r²SCAN+U run on GeVO4 (space group I41md, No. 109) finished: shear modulus G = 142 GPa, elastic modulus = 360 GPa
r²SCAN+rVV10 run on Na2LuO2 (space group P-3m1, No. 164) finished: shear modulus G = 24 GPa, elastic modulus = 62 GPa
r²SCAN+U run on CuCdPt2O6 (space group Cmmm, No. 65) finished: shear modulus G = 64 GPa, elastic modulus = 173 GPa
r²SCAN+rVV10 run on Ca4GeSe5 (space group I4) finished: shear modulus G = 34 GPa, elastic modulus = 83 GPa